Computed values

Crystal & Space group & Method & Distance to the convex hull [meV atom⁻¹] & Calculated density [g cm⁻³] & net magnetisation [μB per formula unit] & Spin-orbit-corrected formation energy per atom [eV atom⁻¹] \\
\hline
RaCuFeCmO$_5$ & P4mm & r2SCAN+U & 0.0 & 9.11 & 0.00 & -2.339 \\